DFT results

- (100)-oriented Ca2CdAs2 surface (space group Cmc21), 8.6 Å slab: HSEsol VBM depth below vacuum 4.4 eV
- LiAg3Cl4 (space group I-42m), (100) surface, 11.6 Å film: GGA-PBEsol VBM depth below vacuum 7.2 eV
- Mg2RuH6 (space group Fm-3m), (111) surface, 3.8 Å film: HSE06 hybrid DFT VBM depth below vacuum 6.2 eV
- (11-20)-oriented LaMnSbO6 surface (space group P312), 10.2 Å slab: HSE06 hybrid DFT VBM depth below vacuum 7.5 eV
- (11-20)-oriented KCd2Zn2As3 surface (space group R-3m), 6.3 Å slab: r2SCAN meta-GGA VBM depth below vacuum 4.5 eV
- (100)-oriented Rb2NiCl5 surface (space group I4mm), 17.6 Å slab: HISS VBM depth below vacuum 8.1 eV
- (11-20)-oriented Hf2TiSiC4 surface (space group P3m1), 6.8 Å slab: vdW-DF3-opt1 VBM depth below vacuum 3.7 eV
- (110)-oriented thortveitite-type Co2As2O7 surface, 9.9 Å slab: GGA-PBEsol (remark: doubtful: the cells may differ in a second way, such as a distortion that only some of them made, so their differences needn't come from the stated change) VBM depth below vacuum 5.6 eV
- (100)-oriented GaAs surface (space group P42/mnm), 17.3 Å slab: PBEsol+D3(BJ) VBM depth below vacuum 5.1 eV [measured: GaAs (F-43m): ionisation energy 5.23 eV ((100) face, c(4x4) reconstructed surface, UPS)]
- (001)-oriented Sr2SnS3 surface (space group C2/c), 4.0 Å slab: r2SCAN+rVV10 VBM depth below vacuum 3.9 eV
- Ba2CuGe2O7 (space group P-421m), (100) surface, 8.5 Å film: r2SCAN+rVV10 VBM depth below vacuum 4.1 eV
- (11-20)-oriented In3Al2N4As surface (space group R3m), 7.0 Å slab: SCAN+rVV10 VBM depth below vacuum 5.1 eV